DFT results

Crystal; Space group; System; Theory; Result
Ir2CeGe2; P4/nmm; -; SOGGA; magnetic moment 0.10 μB/atom
Cd2SnO4 (cadmium stannate); Pbam; Rh_Cd defect, substitution level 1/8; DFT (r2SCAN); "cell spin magnetic moment 3 μB; maximum local spin moment 2.210 μB"